Computed values

SiO2/Si(001) interface at a compressive biaxial strain of 1.5%, Si atom (bonded to 1 H at 1.70 Å and 4 Si at 2.32 to 2.46 Å; bonded to the added H; 7.9 Å into the Si from the interface) at interstitial H (charge -1; 9.0 Å into the Si from the interface) in a stack by PBEsol ΔSCF on HSE06 geometries (remark: atoms' shifts narrowly missed their lab check; one small model of the interface; the frozen core made Si's shifts 12% too large in test molecules) => Si 2p core-level shift (CLS) referenced to the same atom in the defect-free cell -0.38 eV, initial-state contribution to the Si 2p core-level shift relative to the same atom without the defect -0.38 eV, final-state component of the Si 2p CLS vs. the same atom in the defect-free cell 0.00 eV